Crystal  Space group  Case  Functional  Remark  Formation energy [eV]
Mn₂Na₁₄O₉  #147  neutral V_O (site 2 of 3), 25-atom cell, from the pure elements  DFT-r2SCAN  doubtful  5.28
rock-salt SbY  #225  neutral Sbᵢ, 32-atom cell, Y-rich  DFT-PBEsol  -  6.26